DFT results

Formula, Space group, Case, Functional, Remark, Result
surface-bound CH3 on the (111) facet of iridium, -, supercell area of 1.03 nm², r²SCAN+rVV10//rev-vdW-DF2, "at best metastable in rev-vdW-DF2; a forced packing, past saturation", "mean energy of adsorption per adsorbed species at 13.6 nm⁻² (more negative = stronger binding, zero = unbound) -0.86 eV"
"aqueous conversion of [NbOF(OH)3(H2O)]⁻ (distorted octahedral, singlet) to [NbO2F(OH)]⁻ (tetrahedral, singlet)", -, atom balance closed with H2O(liq), ωB97M-V/SMD//B3LYP-D4 with no outer waters, not checked against measurements, ΔG° at 25 °C 21.2 kJ mol⁻¹
amorphous Ta2O5 surface with an OH density of 4.7 nm⁻², -, "reaction O-H* + HfCp2Me2 → O-Hf(C5H5)2Me* + CH4 (HfCp2Me2 = bis(cyclopentadienyl)dimethylhafnium), surface cell area 1.27 nm²", rev-vdW-DF2//r²SCAN+rVV10, not checked against measurements; one patch of a glass that a learned potential made; the slab has a lower form, "adsorbed-product state energy with respect to the isolated reactants -2.95 eV; ΔE, separated reactants → separated products -2.75 eV; byproduct desorption energy, E_des 0.20 eV"
O atom loss from gaseous VO2 to form VO, -, -, ωB97M-V//ωB97X-D3(BJ), "not checked against measurements; unsure, as CCSD(T) disagrees", bond dissociation energy (BDE) at 0 K 5.35 eV
β-Ga2O3, -, "complex formed by the H interstitial and substitutional Sn on the Ga site, charge 0, at a 6-fold site of Ga, Cs symmetry, local vibrational mode: the 3rd highest of 3, a bend or wag of H across its bonds to Ga and Ga", r2SCAN, -, harmonic wavenumber 1062 1/cm
"hydroxylated monoclinic HfO2(-111), with 2.3 terminal OH and 2.3 bridging OH per nm²", -, "reaction O-Hf(NEtMe)3* + O3 → O-Hf(NEtMe)2(NMeCHMe-OOOH)* (oxidant's insertion; following O-H* + Hf(NEtMe)4 → O-Hf(NEtMe)3* + HNEtMe; the grafted Hf is bonded to two O of the surface), 1.31 nm² cell", rev-vdW-DF2//r²SCAN+rVV10, not checked against measurements; an electron probably moves on adsorption; its electronic state is in doubt; other bonds change too; the surface has already gained unpaired spins, binding energy before reaction (negative if bound) -1.34 eV
(001)-oriented tetragonal BaTiO3 film (P4mm) sandwiched between shorted oxygen-terminated RuO2(110) electrodes, -, "11 cation planes thick, ending in BaO, rutile RuO2 strained to fit the film, single domain", r²SCAN+rVV10, not checked against measurements; an interface reacted, Pz(film center)/Pz(bulk) 69 %
Fe3Al2Si4, "Cmcm, #63", r2SCAN-optimized geometry with lattice parameters a < c < b, PBEsol, -, "resistivity–mean free path product for transport along a, constant-λ approximation 9.63 ×10⁻¹⁶ Ω m²; b-axis ρ₀λ figure of merit in the constant-mean-free-path approximation 190 ×10⁻¹⁶ Ω m²; ρλ along the c axis at constant λ 185 ×10⁻¹⁶ Ω m²; resistivity × mean free path (constant MFP, based on direction-averaged conductivity) 26.2 ×10⁻¹⁶ Ω m²"